DFT results

We ran DFT (LDA) on P$_{\mathrm{C}}$ in UB$_2$C [R$\bar{3}$m] (1 out of 6) (remark: doubtful: it includes the strain energy of another functional's geometry) and found that its energy of substitution is 1.58 eV.
When the (110) surface of AgP3O8 [C2/m] (8.2 Å film) is calculated with hybrid DFT (HSE06), the CBM depth below vacuum is 2.48 eV.
When Ca$_{\mathrm{Sr}}$ (3-fold site) in Sr$_5$Pd$_2$In [Fmmm] (1 out of 20) is calculated with DFT (PBEsol), the energy of substitution is -0.04 eV.
When Vac$_{\mathrm{Tl}}$[0] in CaTl$_2$O$_4$ [Cmcm] (42 atoms/cell) is calculated with hybrid DFT (HSE06), the calculated max. energy gap near E$_F$ is 0.673 eV, the calculated HOMO-LUMO gap is 0.000 eV, the total spin moment m$_s$ of the cell is 3 Bohr magnetons and the largest atomic spin magnetic moment is 0.857 Bohr magnetons.
When Mn$_2$Fe$_3$Ge$_3$ [R$\bar{3}$m] is calculated with LDA (VWN) (remark: doubtful: it includes the strain energy of another functional's geometry), the mixing energy relative to Mn$_5$Ge$_3$ and Fe$_5$Ge$_3$ in the Im$\bar{3}$m structure is -50.50 meV per atom.
When Al$_{\mathrm{Cu}}$[0] in Ba$_2$PdCuAl$_6$ [R$\bar{3}$m] (40 atoms/cell) is calculated with TPSS, the near-Fermi-level density of states (DOS, window half-width ≈ 0.4 eV) is 0.314 states/eV per atom.
We ran SevenNet-l3i5+D3(BJ) (machine-learned potential) on S$_{\mathrm{P}}$ (site 3 of 4) in InAl$_6$P$_4$As$_3$ [R3m] (1 out of 12) and found that its energy of substitution is -0.65 eV.
When La$_2$PTe [R$\bar{3}$m] is calculated with DFT (LDA), the near-Fermi-level density of states (DOS, window half-width ≈ 0.4 eV) is 0.389 states/eV per atom.
When the (010) surface of Au4CuGa [Cmmm] (10.9 Å film) is calculated with HISS+SOC, the WF is 5.06 eV.
We ran r2SCAN+D3(BJ) on SnPt$_3$S$_8$ [P$\bar{3}$m1] and found that its cell volume per atom is 19.8 A^3/atom.
We ran r2SCAN+D3(BJ) on Mo$_3$WSeS$_7$ [Cm] and found that its density is 5.879 g/cc, its mean nearest-neighbour (NN) spacing is 2.409 Å, its length of lattice vector a is 25.54 Å, its b is 3.185 Å, its c-axis lattice parameter is 5.514 Å and its angle β between the conventional lattice vectors a and c is 102.5 deg.
When Fe$_{\mathrm{Pt}}$[0] (next to 5 Ni and 8 Pt) in FePtNi [P4mm] (24 atoms per supercell, pure elements as reference) is calculated with SevenNet-l3i5 (machine-learned potential), the E$_{form}$ is 0.04 eV.
We ran TASK on a neutral N interstitial in ZrI3 [P-31m] (24-atom cell) and found that its calculated max. energy gap near E$_F$ is 0.642 eV and its calculated HOMO-LUMO gap is 0.642 eV.
When the (10-10) surface of NiAs-type NbS [P63/mmc] (16.9 Å film) is calculated with DFT (PBEsol), the surface energy γ is 1.10 J/m2.
We ran DFT (LDA) on Sc$_3$InS [R$\bar{3}$m] and found that its near-Fermi-level density of states (DOS, window half-width ≈ 0.4 eV) is 0.620 states/eV per atom.
When a 2D form of ordered WS$_{1.5}$Te$_{0.5}$ is calculated with hybrid DFT (HSE06) (remark: doubtful), the ionization potential is 6.20 eV.